Calculated properties

PBEsol predicts that a (001) film of Nb2VC2 (about 11 Å thick (on the ordered crystal's own axes), with W for the outermost V) has a calculated band gap of 0.0 eV.
PET-OMat-S (machine-learned potential) gives the point defect Mg_In in L21 HfAu2In (1/8 substitution) a substitution energy of -1.0 eV.
PET-OMAD-S (machine-learned potential) gives Cs2PbCl2Br2 in I4/mmm, No. 139 a volume of 40 Å³ per atom.
PBEsol predicts that Hf4NbN4 in I4/m, No. 87 has a lowest optical phonon at the zone centre (negative if imaginary) of 127.8 cm⁻¹.
LDA predicts that a neutral Al-on-As antisite (site 1 of 8) in InAl3B4As8 in Cm (48-atom cell, from the pure elements) (remark: doubtful: it includes the strain energy of another functional's geometry) has a formation energy of 2.4 eV.
PET-OMat-S (machine-learned potential) predicts that Ba3NiRu2Ir3Sb5As in P1, No. 1 has a bulk modulus of 61 GPa.
PBE0 gives the point defect Ga_Ge (5-fold site) in post-titanite CaGe2O5 (1/8 substitution) a calculated gap between filled and empty levels of 2.758 eV, a net spin moment of the cell of 1 μB and a largest spin moment on one atom of 0.460 μB.
r2SCAN+rVV10 gives SnTe in Pnma, No. 62 (remark: doubtful: the gap is so narrow that the bands may be inverted) a hole mass (harmonic mean over directions) of 0.227 m_e. Experimentally, SnTe (Fm-3m) has a hole mass of 0.07 m_e.